Calculated properties

With r2SCAN meta-GGA, we obtain for Tb3SiBr3 (space group I4132) a ħω_p of 1.9 eV, an rms Fermi velocity √⟨v_F²⟩ of 0.35 ×10⁶ m/s, a total density of states at EF (spin up + spin down) of 0.33 per eV per atom, an electron-phonon coupling parameter λep of 0.26, an electron–phonon transport coupling constant λtr of 0.28 and a phonon energy ħω where cumulative λtr(ω) reaches λtr/2 of 10 meV.
With r2SCAN meta-GGA, we obtain for orthorhombic scandium ruthenium silicide Sc6Ru5Si (space group Cmmm) a ħω_p of 4.5 eV, an rms Fermi velocity √⟨v_F²⟩ of 0.51 ×10⁶ m/s, an ω_log of 18 meV, a root-mean-square phonon energy ħω_2 weighted by electron–phonon coupling of 22 meV, a λ⟨ω²⟩ of 120 meV² and a phonon energy ħω where cumulative λ(ω) reaches λ/2 of 19 meV.
With r2SCAN meta-GGA, we obtain for tetragonal Y-Ni-In compound Y2NiIn8 (space group P4/mmm) an ωp (E ∥ a) of 5.5 eV and a plasma energy along the c axis of 3.6 eV.
Calculations on L21 MgNi2Sn with r2SCAN meta-GGA yield a ħω_p of 6.5 eV, an rms Fermi velocity √⟨v_F²⟩ of 0.70 ×10⁶ m/s, an ω_log of 13 meV, a root-mean-square phonon energy ħω_2 weighted by electron–phonon coupling of 16 meV, a λ⟨ω²⟩ of 80 meV² and a phonon energy ħω where cumulative λ(ω) reaches λ/2 of 13 meV.
With r2SCAN meta-GGA, we obtain for orthorhombic scandium silicide Sc3Si5 (space group Fdd2) a ħω_p of 3.2 eV, an rms Fermi velocity √⟨v_F²⟩ of 0.45 ×10⁶ m/s, a total density of states at EF (spin up + spin down) of 0.34 per eV per atom, an electron-phonon coupling parameter λep of 0.36, an electron–phonon transport coupling constant λtr of 0.36 and a phonon energy ħω where cumulative λtr(ω) reaches λtr/2 of 25 meV.
With r2SCAN meta-GGA, we obtain for eta-AuSn4 (space group Ccce) a ħω_p of 5.5 eV, an rms Fermi velocity √⟨v_F²⟩ of 0.82 ×10⁶ m/s, a total density of states at EF (spin up + spin down) of 0.44 per eV per atom, an electron-phonon coupling parameter λep of 0.84, an electron–phonon transport coupling constant λtr of 0.83 and a phonon energy ħω where cumulative λtr(ω) reaches λtr/2 of 6.4 meV.
Calculations on Hf6NiSb2 (space group P-62m) with PBEsol with spin–orbit coupling yield a ħω_p of 3.2 eV, an rms Fermi velocity √⟨v_F²⟩ of 0.36 ×10⁶ m/s, an ω_log of 13 meV, a root-mean-square phonon energy ħω_2 weighted by electron–phonon coupling of 15 meV, a λ⟨ω²⟩ of 76 meV² and a phonon energy ħω where cumulative λ(ω) reaches λ/2 of 12 meV.
Calculations on tetragonal palladium thallium arsenide Pd5TlAs (space group P4/mmm) with r2SCAN meta-GGA yield a ħω_p of 3.2 eV, an rms Fermi velocity √⟨v_F²⟩ of 0.66 ×10⁶ m/s, a total density of states at EF (spin up + spin down) of 0.15 per eV per atom, an electron-phonon coupling parameter λep of 0.12, an electron–phonon transport coupling constant λtr of 0.13 and a phonon energy ħω where cumulative λtr(ω) reaches λtr/2 of 12 meV.
Calculations on hexagonal Hf-Ta compound HfTa2 (space group P6_3/mmc) with r2SCAN meta-GGA yield a ħω_p of 3.2 eV, an rms Fermi velocity √⟨v_F²⟩ of 0.22 ×10⁶ m/s, an ω_log of 9.5 meV, a root-mean-square phonon energy ħω_2 weighted by electron–phonon coupling of 11 meV, a λ⟨ω²⟩ of 140 meV² and a phonon energy ħω where cumulative λ(ω) reaches λ/2 of 10 meV.
Calculations on tetragonal La-Ru-Rh-Ga compound LaRuRhGa2 (space group I-4m2) with r2SCAN meta-GGA yield a ħω_p of 2.5 eV, an rms Fermi velocity √⟨v_F²⟩ of 0.34 ×10⁶ m/s, an ω_log of 12 meV, a root-mean-square phonon energy ħω_2 weighted by electron–phonon coupling of 15 meV, a λ⟨ω²⟩ of 77 meV² and a phonon energy ħω where cumulative λ(ω) reaches λ/2 of 11 meV.
Calculations on hexagonal Sc-Cd compound ScCd3 (space group P6_3/mmc) with r2SCAN meta-GGA yield a ħω_p of 4.5 eV, an rms Fermi velocity √⟨v_F²⟩ of 0.55 ×10⁶ m/s, an ω_log of 12 meV, a root-mean-square phonon energy ħω_2 weighted by electron–phonon coupling of 15 meV, a λ⟨ω²⟩ of 64 meV² and a phonon energy ħω where cumulative λ(ω) reaches λ/2 of 11 meV.
Calculations on LiLaGe2 (space group Pnma) with r2SCAN meta-GGA yield an ωp (E ∥ a) of 1.7 eV, an ωp (E ∥ b) of 2.6 eV and a plasma energy along the c axis of 1.5 eV.
With r2SCAN meta-GGA, we obtain for hexagonal Y-Mg-Pt-Cu compound Y3Mg3Pt2Cu (space group P-62m) an ωp (E ∥ a) of 3.0 eV and a plasma energy along the c axis of 5.0 eV.
With r2SCAN meta-GGA, we obtain for orthorhombic Sc4As3Se (space group Cmmm) a ħω_p of 3.8 eV, an rms Fermi velocity √⟨v_F²⟩ of 0.69 ×10⁶ m/s, a total density of states at EF (spin up + spin down) of 0.24 per eV per atom, an electron-phonon coupling parameter λep of 0.18, an electron–phonon transport coupling constant λtr of 0.22 and a phonon energy ħω where cumulative λtr(ω) reaches λtr/2 of 26 meV.
With r2SCAN meta-GGA, we obtain for trigonal tin sesquiselenide (space group P-3m1) an ωp (E ∥ a) of 2.8 eV and a plasma energy along the c axis of 2.1 eV.
Calculations on rutile CrO2 (space group P42/mnm) with DFT (PBEsol) yield a majority-spin plasma energy of 2.1 eV, a majority-spin density of states at the Fermi level of 0.29 per eV per atom, an electron-phonon coupling strength in the majority-spin channel of 0.58 and a spin-resolved λtr for the majority channel of 0.53.
Calculations on rhombohedral Ta-Nb-Mo compound Ta2Nb3Mo2 (space group R-3m) with PBEsol with spin–orbit coupling yield a ħω_p of 6.4 eV, an rms Fermi velocity √⟨v_F²⟩ of 0.51 ×10⁶ m/s, a total density of states at EF (spin up + spin down) of 1.00 per eV per atom, an electron-phonon coupling parameter λep of 0.59, an electron–phonon transport coupling constant λtr of 0.55 and a phonon energy ħω where cumulative λtr(ω) reaches λtr/2 of 20 meV.
Calculations on cubic Ho-Pd-Ga compound Ho4PdGa12 (space group Im-3m) with r2SCAN meta-GGA yield a ħω_p of 3.6 eV, an rms Fermi velocity √⟨v_F²⟩ of 0.66 ×10⁶ m/s, an ω_log of 13 meV, a root-mean-square phonon energy ħω_2 weighted by electron–phonon coupling of 16 meV, a λ⟨ω²⟩ of 76 meV² and a phonon energy ħω where cumulative λ(ω) reaches λ/2 of 14 meV.
Calculations on ScPd6Sb (space group P4/mmm) with r2SCAN meta-GGA yield a ħω_p of 3.3 eV, an rms Fermi velocity √⟨v_F²⟩ of 0.45 ×10⁶ m/s, an ω_log of 9.1 meV, a root-mean-square phonon energy ħω_2 weighted by electron–phonon coupling of 12 meV, a λ⟨ω²⟩ of 51 meV² and a phonon energy ħω where cumulative λ(ω) reaches λ/2 of 9.9 meV.
Calculations on orthorhombic ordered TiGe1.5Si0.5 (space group Pmma) with r2SCAN meta-GGA yield a ħω_p of 3.0 eV, an rms Fermi velocity √⟨v_F²⟩ of 0.46 ×10⁶ m/s, a total density of states at EF (spin up + spin down) of 0.25 per eV per atom, an electron-phonon coupling parameter λep of 0.19, an electron–phonon transport coupling constant λtr of 0.20 and a phonon energy ħω where cumulative λtr(ω) reaches λtr/2 of 30 meV.
Calculations on Pd5InS (space group P4/mmm) with r2SCAN meta-GGA yield a ħω_p of 3.2 eV, an rms Fermi velocity √⟨v_F²⟩ of 0.36 ×10⁶ m/s, an ω_log of 15 meV, a root-mean-square phonon energy ħω_2 weighted by electron–phonon coupling of 20 meV, a λ⟨ω²⟩ of 140 meV² and a phonon energy ħω where cumulative λ(ω) reaches λ/2 of 15 meV.
Calculations on ThNiIn (space group P-62m) with r2SCAN meta-GGA yield a ħω_p of 2.9 eV, an rms Fermi velocity √⟨v_F²⟩ of 0.35 ×10⁶ m/s, a total density of states at EF (spin up + spin down) of 0.56 per eV per atom, an electron-phonon coupling parameter λep of 0.42, an electron–phonon transport coupling constant λtr of 0.42 and a phonon energy ħω where cumulative λtr(ω) reaches λtr/2 of 10 meV.
With r2SCAN meta-GGA, we obtain for SrPdAs (space group P63/mmc) an ωp (E ∥ a) of 5.7 eV and a plasma energy along the c axis of 1.1 eV.
With PBEsol with spin–orbit coupling, we obtain for CsCl-type CaHg (space group Pm-3m) a ħω_p of 5.6 eV, an rms Fermi velocity √⟨v_F²⟩ of 0.71 ×10⁶ m/s, a total density of states at EF (spin up + spin down) of 0.61 per eV per atom, an electron-phonon coupling parameter λep of 0.40, an electron–phonon transport coupling constant λtr of 0.49 and a phonon energy ħω where cumulative λtr(ω) reaches λtr/2 of 5.8 meV.